Simulation summary

Crystal; Symmetry; Case; Functional; Strain energy Es [meV per atom]; Uniaxial stress σ (positive in tension) [GPa]
Li5SbO5; C2/m; -3% uniaxial strain along [001]; GGA-PBEsol; 6.089; -6.436